{"compound": "amorphous SiO2 with 4.1 OH/nm²", "system": "bis(ethylcyclopentadienyl)ruthenium adsorbed on a full inhibitor layer of methanesulfonic acid (bound by MeSO3H + OH* → CH3SO3* + H2O; 3.4 per nm²), slab cell with a surface area of 1.45 nm²", "method": "r2SCAN+rVV10", "remark": "one patch of a glass that a learned potential made; the slab has a lower form", "shortest ruthenium–hydrogen distance, from the molecule to an inhibitor [Å]": 3.11, "vertical distance of the precursor's Ru above the undisturbed layer's highest heavy atom [Å]": 1.3, "net Bader charge of the adsorbed molecule [e]": 0.03}
{"compound": "Ir(111)-(2×2)-O (θ = 1/4, fcc sites)", "system": "F atom (bonded to C) of intact adsorbed CF, coverage = 0.98/nm2", "method": "RPBE ΔSCF on r2SCAN+rVV10 geometries", "remark": "not checked against measurements; at best metastable, as a reacted form is lower; a bond of the surface opens", "F 1s binding energy shift relative to F bonded to H in gas-phase HF (work function of the adsorbate-free surface added) [eV]": -2.79}
{"compound": "rutile GeO2", "system": "point defect N_O, defect charge -1, conc. 1E20 cm-3, w/o free-carrier scattering, directional avg.", "method": "PBEsol (partly with r2SCAN force constants) + T-matrix and Boltzmann transport", "remark": "the same calculation in r2SCAN missed its lab check on dopants that give free carriers; the defect's scattering is probably a little low", "drop in κ_lat at room temperature [%]": 4.2, "1/κ_defective − 1/κ_pristine at room temperature [m K/kW]": 0.98}
{"compound": "Al0.67Sc0.33N, layered hexagonal, buckling suppressed by constraint, B dopant on 4.17% of cation sites", "system": "stress-free, Al30Sc16B2N48 SQS supercell, one configuration", "method": "GGA-PBEsol", "remark": "not checked against measurements", "a lattice parameter [Å]": 3.406, "lattice constant c [Å]": 4.321}